Simulation summary

Compound	Symmetry	Case	Method	Atomic volume [Å³ per atom]
hexagonal GaTa2Zr2B6	P-6m2, no. 187	-	r²SCAN	11.2
cubic Sc3MnN4	Pm-3m, no. 221	-	r²SCAN	10.9
Na3CuTa4O12	R3	-	r²SCAN	11.6
hexagonal AlTa2Ti2C3	P63/mmc, no. 194	-	r²SCAN	12.2
tetragonal ordered CaMgHf1.5Zr0.5O6	P41, no. 76	-	r²SCAN	12.1
cubic ordered Hg0.875Cd0.125Ga2O4	P-43m, no. 215	-	r²SCAN+rVV10	11.6
Tl2Ge2O7	P41212	-	r²SCAN	13.0
LiTa4ON2	R-3m	no spin	r²SCAN	12.6